Calculated properties

formula & case & functional & remark & result \\
\hline
clean tungsten (110) surface & reaction [C4H9S]* + MoCp2H2 → H* + [C4H9S]MoH(C5H5)2 (MoCp2H2 = bis(cyclopentadienyl)dihydridomolybdenum) at a full inhibitor layer of butanethiol (bound by BuSH → C4H9S* + ½ H2; 6.1 per nm²), slab cell with a surface area of 1.48 nm² & optB88-vdW//r2SCAN+rVV10 & not checked against measurements; from a constrained structure, not a true saddle & transition-state energy relative to the separated reactants 6.26 eV; activation barrier from the adsorbed state 6.76 eV \\
a-HfO$_2$ (6.7 OH/nm²) & reaction C8H11O2Si* + H* → C6H6 + C2H6O2Si* at a full inhibitor layer of trimethoxy(phenyl)silane (bound by SiPh(OMe)3 + H* → SiC8H11O2* + CH4O; 2.5 per nm²), slab cell with a surface area of 1.19 nm² & transition-state theory on HSE06-D3(BJ)//r2SCAN+rVV10 & r2SCAN+rVV10 missed its lab check on layers' densities and losses; one patch of a glass that a learned potential made; other bonds change too; with estimated vibrations & log10[k₊ (s⁻¹)] for the forward reaction at 250 °C -4.8 \\
a-Al$_2$O$_3$ (7.2 OH/nm²) & reaction [C6H5FN]* + MoCl5 → Cl* + [C6H5FN]MoCl4 at a full inhibitor layer of FC6H4NH2 (bound by FC6H4NH2 + OH* → C6H5NF* + H2O; 3.6 per nm²), 1.11 nm² surface unit cell, gas-phase pressure of 10 Pa & transition-state theory on r2SCAN+rVV10 & not checked against measurements; from a constrained structure, not a true saddle; one patch of a glass that a learned potential made; the constraint may raise the top; the slab has a lower form; with estimated vibrations & log10 γ (γ = reaction probability per collision) at 400 °C -10.7 \\
Cu$_2$O(100) with 5.6×10¹⁴ cm⁻² bridging OH (copper native oxide model) & reaction [C5H7O2]* + HfCl4 → Cl* + [C5H7O2]HfCl3* at a full inhibitor layer of acetylacetone (enol) (bound by Hacac + OH* → C5H7O2* + H2O; 2.8 per nm²), less one molecule per cell,, slab cell with a surface area of 1.43 nm² & rev-vdW-DF2//r2SCAN+rVV10 & not checked against measurements; in the adsorbed product the ligand only bridges to the surface & energy of the adsorbed products relative to the separated reactants -1.08 eV \\
amorphous SiO2 with 4.1 OH per nm², carrying the product of O-H* + Ru(EtCp)(NC4H4) → O-Ru(EtCp)* + pyrrole & H2 adsorbed, 1.45 nm² cell, gas at 10 Pa & transition-state theory on ωB97M-V//r2SCAN+rVV10 & not checked against measurements; one patch of a glass that a learned potential made; the precursor's own reaction is doubtful; the slab has a lower form & lg θ$_{eq}$ for molecular adsorption at 250 °C, with no reactions considered -6.6 \\
4H-SiC(0001) with each outermost Si atom capped by a single OH & reaction Mo(PhEt)2 → Mo(PhEt)* + PhEt (Mo(PhEt)2 = bis(ethylbenzene)molybdenum), 0.98 nm² surface unit cell, gas-phase pressure of 10 Pa & transition-state theory on r2SCAN+rVV10 & this method missed its lab check on sticking probabilities; a lower path may exist; an electron probably moves on adsorption; crowded by its periodic images; on the hexagonally stacked one of this polytype's two terraces; the path was followed in a higher electronic state; the saddle covers only part of the step; the saddle may be that of another motion & activation energy for reaction out of the adsorbed state from the Arrhenius equation at 250 °C 2.34 eV; log₁₀ of the Arrhenius prefactor for the surface reaction starting from the adsorbed state, in s⁻¹, at 250 °C 13.4; log10 of the rate constant from the adsorbed state in s⁻¹ at 250 °C -9.2 \\
model native oxide of Mo: a-MoO$_3$, 4.1 OH nm⁻² & reaction O-[C4H12NSi]* + Ru(EtCp)2 → O-Ru(EtCp)* + [C4H12NSi]EtCp (Ru(EtCp)2 = bis(ethylcyclopentadienyl)ruthenium) at a full inhibitor layer of bis(dimethylamino)dimethylsilane (bound by SiMe2(NMe2)2 + H* → SiC4H12N* + C2H7N; 2.0 per nm²), slab cell with a surface area of 1.46 nm² & HSE06-D3(BJ)//r2SCAN+rVV10 & not checked against measurements; a structure isn't fully relaxed; from a constrained structure, not a true saddle; one patch of a glass that a learned potential made & transition-state energy relative to the separated reactants 2.64 eV; activation barrier from the adsorbed state 3.45 eV \\
wurtzite CoO(0001) with 5.7 bridging OH per nm² (a model of cobalt's native oxide), carrying the product of Ru(tmm)(CO)3 → C7H5O3Ru* + H* (by C-H scission, and then H2O leaves to the gas, taking the surface's OH with it) & H2 adsorbed, 1.40 nm² cell & r2SCAN+rVV10 & the precursor's own reaction is doubtful & nearest-neighbour distance from the molecule's H to surface Co 2.89 Å; adsorbate net charge from Bader analysis -0.01 e \\
bare TiN(100) & reaction Mn(iPr-amd)2 → Mn(iPr-amd)* + iPr-amd* (Mn(iPr-amd)2 = bis(N,N'-diisopropylacetamidinato)manganese), 1.78 nm² cell & optB88-vdW//r2SCAN+rVV10 & not checked against measurements & energy of the adsorbed products relative to the separated reactants -2.95 eV \\
bare Ru(0001) & reaction Co(CO)3(NO) → Co(CO)3(NO)* (between the inhibitors) at a full inhibitor layer of (dimethylamino)trimethylsilane (bound by SiMe3(NMe2) → SiC5H14N* + ½ H2; 1.9 per nm²), 1.57 nm² cell, gas at 10 Pa & transition-state theory on optB88-vdW//r2SCAN+rVV10 & not checked against measurements; from a constrained structure, not a true saddle; the inhibitors move aside, over an unknown barrier; the top may be a constrained point on the way into the layer; with estimated vibrations & log₁₀ of the net reaction rate per surface site (s⁻¹) at 150 °C, side reactions ignored -4.4; log₁₀ of the net reaction rate per surface site (s⁻¹) at 250 °C, side reactions ignored -3.7; log₁₀ of the net reaction rate per surface site (s⁻¹) at 350 °C, side reactions ignored -3.2 \\
hydroxylated wz-ZnO(0001) slab with a bridging OH surface density of 5.6 nm⁻² & reaction [C4H9S]* + MoO2Cl2 → Cl* + [C4H9S]MoO2Cl at a full inhibitor layer of butanethiol (bound by BuSH + OH* → C4H9S* + H2O; 5.5 per nm²), 1.44 nm² surface unit cell, gas-phase pressure of 10 Pa & transition-state theory on r2SCAN+rVV10 & not checked against measurements; from a constrained structure, not a true saddle; the polar slab has an unscreened field; the top may be a constrained point on the way into the layer; with estimated vibrations & log₁₀ of the Arrhenius prefactor for the surface reaction starting from the adsorbed state, in s⁻¹, at 400 °C 11.1 \\
disordered RuO2 layer on Ru(0001), with 3.8 OH per nm² (a model of ruthenium's native oxide) & reaction Ru(tmm)(CO)3 → Ru(tmm)(CO)2* + CO (Ru(tmm)(CO)3 = tricarbonyl(trimethylenemethane)ruthenium) at a full inhibitor layer of butylphosphonic acid (bound by BuPO3H2 + OH* → PC4H10O3* + H2O; 3.8 per nm²), 1.57 nm² cell & r2SCAN+rVV10 & not checked against measurements; from a constrained structure, not a true saddle; one patch of a glass that a learned potential made & transition-state energy relative to the separated reactants 3.26 eV; activation barrier from the adsorbed state 3.98 eV; ΔE$_{TS}$, inhibited minus uninhibited surface, each at its best site 2.94 eV \\
amorphous WO$_3$, OH coverage 4.1 nm⁻² (native WOx model) & reaction Ru(PhEt)(Et-chd) → Ru(PhEt)* + Et-chd (Ru(PhEt)(Et-chd) = (1-ethyl-1,4-cyclohexadiene)(ethylbenzene)ruthenium), 1.46 nm² surface unit cell, gas-phase pressure of 10 Pa & transition-state theory on optB88-vdW//r2SCAN+rVV10 & r2SCAN+rVV10 missed its lab check on sticking probabilities; a lower path may exist; an electron probably moves on adsorption; an upper limit; crowded by its periodic images; from a constrained structure, not a true saddle; its electronic state is in doubt; one patch of a glass that a learned potential made; the adsorbed molecule is an ion; with estimated vibrations & log₁₀ of the net reaction rate per surface site (s⁻¹) at 150 °C, side reactions ignored 0.8; log₁₀ of the net reaction rate per surface site (s⁻¹) at 250 °C, side reactions ignored 2.1; log₁₀ of the net reaction rate per surface site (s⁻¹) at 350 °C, side reactions ignored 1.6; log₁₀ of the net reaction rate per surface site (s⁻¹) at 450 °C, side reactions ignored 1.1 \\
Cu(100)-c(2×2)-Cl (fourfold hollow sites) & reaction Ru(tmm)(CO)3 → Ru(tmm)(CO)2* + CO* (and then CO leaves to the gas; Ru(tmm)(CO)3 = tricarbonyl(trimethylenemethane)ruthenium), slab cell with a surface area of 1.01 nm² & optB88-vdW//r2SCAN+rVV10 & r2SCAN+rVV10 missed its lab check on barriers; a higher saddle may lie on the way & activation barrier from the adsorbed state 1.79 eV; transition-state energy relative to the separated reactants 1.23 eV \\
amorphous Si3N4 with 4.3 NH2 and 4.3 NH per nm² & reaction N-H* + NiCp2 → N-Ni(C5H5)* + CpH (NiCp2 = bis(cyclopentadienyl)nickel), 1.16 nm² cell & HSE06-D3(BJ)//r2SCAN+rVV10 & r2SCAN+rVV10 missed its lab check on barriers; a lower path may exist; a spin crossing wasn't calculated; its edge-sharing tetrahedra may be unusually reactive; one patch of a glass that a learned potential made; the slab has a lower form & activation barrier from the adsorbed state 1.76 eV; transition-state energy relative to the separated reactants 0.99 eV \\
NH$_2$/H-terminated Si(100)-(2×1) (one of each per dimer, all NH$_2$ on the same side of the dimer row) & HfCl4 adsorbed, slab cell with a surface area of 1.18 nm² & HSE06-D3(BJ)//r2SCAN+rVV10 & not checked against measurements & non-dissociative adsorption energy (negative if bound) -2.00 eV \\